Calculated properties

orthorhombic Cs₄HF₂Br in Pmmm, no. 47 by PET-MAD-S 1.6 (machine-learned potential) (remark: doubtful: the cell and its end members may not have kept one structure) -> ΔE_mix vs. Pmmm Cs₄H₃Br and Pmmm Cs₄F₃Br 18.11 meV/atom